Computed values

Within DFT-r2SCAN, Ga3 Si1 Y6 Zn2 (I4mm) (remark: without LO-TO splitting) is found to have a maximum zone-center phonon frequency (no LO-TO splitting) of 245 1/cm.